crystal & symmetry & functional & result \\
\hline
Rh2SbTe2 & R3m & r2SCAN+rVV10 & V/N 22.8 Å³ per atom \\
CsCoO(BO3) & P1 & r2SCAN+U & formation enthalpy -1.72 eV/atom \\